{"compound": "PCH3 adspecies on the Al termination of CuAl2(001) (theta phase)", "method": "rev-vdW-DF2", "shortest bond from adsorbate P to surface Al [Å]": 2.38, "C-H bond length within the adsorbate [Å]": 1.10, "C-P bond length within the adsorbate [Å]": 1.86}